Simulation summary

LAK on r²SCAN geometries run on amorphous In-Ga-Zn oxide (In:Ga:Zn = 3:1:1), O atom (bonded to 1 In, 1 Ga and 1 Zn at 1.85 to 2.21 Å), defect-free, quenched sample 7 (remark: such values missed their lab check; a learned potential made the glass) finished: ¹⁷O quadrupole coupling constant (C_Q) = 5.25 MHz
LAK on r²SCAN geometries run on amorphous InZnO_x (In/Zn = 1/3), O atom (neighbours Zn at 1.88 Å (which has 3 O), Zn at 1.95 Å (4 O), Zn at 1.99 Å (4 O), Zn at 2.00 Å (4 O); 3.8 Å from the defect) at an O vacancy with one H 3.4 Å away (charge -1; as H on metal; the missing O was bonded to 3 In and 1 Zn; the metals nearest to the vacant site are In at 1.7 Å, Zn at 2.0 Å, Zn at 2.2 Å, Zn at 2.7 Å and Zn at 3.0 Å) (remark: such values missed their lab check; a learned potential made the glass; it may ionize in a larger cell; metals trap two of the electrons, and in HSE06 such forms are almost never as stable as charge +1) finished: ¹⁷O quadrupole coupling constant (C_Q) = 3.29 MHz, quadrupolar asymmetry parameter ηQ = 0.18
r2SCAN run on amorphous GaZnO_x (Ga/Zn = 2/1), O atom (bonded to 3 Ga and 1 Zn; 3.79 Å from the defect) at interstitial H (charge +1; as a hydroxyl; nearest metals Ga at 2.3 Å, Zn at 2.6 Å, Zn at 2.6 Å, Ga at 3.1 Å and Zn at 3.1 Å) (remark: such values missed their lab check; a learned potential made the glass; the sign means little, as η is near 1) finished: ¹⁷O quadrupole coupling constant (C_Q) = 2.47 MHz, quadrupolar asymmetry parameter ηQ = 0.93
r2SCAN run on amorphous In-Ga oxide (In:Ga = 1:2), O atom (bonded to 2 In and 1 Ga; 3.03 Å from the defect) at an O vacancy (charge 0; the missing O was bonded to 1 In and 2 Ga; nearest metals Ga at 1.6 Å, In at 1.7 Å, Ga at 1.9 Å, Ga at 3.0 Å and Ga at 3.4 Å) (remark: such values missed their lab check; a learned potential made the glass) finished: ¹⁷O quadrupole coupling constant (C_Q) = 4.21 MHz, quadrupolar asymmetry parameter ηQ = 0.24
r²SCAN with semicore states run on amorphous In-Ga-Zn oxide (In:Ga:Zn = 2:3:1), O atom (bonded to 1 In, 2 Ga and 1 Zn at 1.85 to 2.22 Å), defect-free, quenched sample 7 (remark: such values missed their lab check; a learned potential made the glass) finished: ¹⁷O quadrupole coupling constant (C_Q) = 2.45 MHz
r2SCAN run on amorphous In-Ga oxide (In:Ga = 1:1), O atom (bonded to 2 In and 2 Ga; 3.74 Å from the defect) at an O vacancy (charge 0; the missing O was bonded to 3 In and 1 Ga; nearest metals Ga at 1.6 Å, In at 2.1 Å, In at 2.6 Å, In at 2.6 Å and Ga at 3.6 Å) (remark: such values missed their lab check; a learned potential made the glass) finished: ¹⁷O quadrupole coupling constant (C_Q) = 2.47 MHz, quadrupolar asymmetry parameter ηQ = 0.37
HSE06 on r²SCAN geometries run on amorphous GaZnO_x (Ga/Zn = 1/5), O atom (bonded to 1 Ga and 3 Zn; 3.88 Å from the defect) at interstitial H (charge -1; as a hydroxyl; nearest metals Zn at 2.3 Å, Zn at 2.4 Å, Zn at 2.5 Å, Ga at 2.5 Å and Zn at 2.7 Å) (remark: such values missed their lab check; a learned potential made the glass; metals trap two of the electrons, and in HSE06 such forms are almost never as stable as charge +1; includes a lasting rearrangement of the glass) finished: ¹⁷O quadrupole coupling constant (C_Q) = -1.58 MHz
r2SCAN run on amorphous InGaZnO4 (cooled at 3 K/ps), O atom (bonded to 1 In, 1 Ga and 2 Zn; 2.80 Å from the defect) at interstitial H (charge +1; as a hydroxyl; nearest metals Ga at 2.3 Å, Ga at 2.6 Å, In at 2.8 Å, Zn at 2.9 Å and In at 3.0 Å) (remark: such values missed their lab check; a learned potential made the glass; includes a lasting rearrangement of the glass) finished: ¹⁷O quadrupole coupling constant (C_Q) = 3.14 MHz, quadrupolar asymmetry parameter ηQ = 0.60